Computed values

Calculations on the (11-20) surface of Zr2Pt2GeSi (space group R3m) (6.5 Å film) with DFT-PBE yield a surface energy γ of 1.9 J/m^2.